Computed values

formula & space group & theory & result \\
\hline
Cu$_2$In$_2$TeS$_3$ & C2, No. 5 & DFT-HSE06 & mean distance from S to its 4 nearest neighbours 2.426 Å; mean distance from Te to its 4 nearest neighbours 2.671 Å \\
Lu$_4$Te$_3$S$_3$O & C2, No. 5 & DFT-r2SCAN & mean distance from S to its 4 nearest neighbours 2.654 Å; mean distance from O to its 4 nearest neighbours 2.356 Å \\